Computed values

| Formula | Space group | System | Method | Lattice constant a [Å] | Lattice constant b [Å] | Lattice constant c [Å] | Density [g/cm³] | Mean distance to the nearest neighbour [Å] | Shortest distance from Cd to its first shell of neighbours [Å] |
|---|---|---|---|---|---|---|---|---|---|
| monoclinic ordered CdS$_{0.6}$Se$_{0.4}$ | Cm | -3% isotropic strain within the (001) plane | DFT-PBE | 13.73 | 4.138 | 10.54 | 5.068 | 2.569 | 2.542 |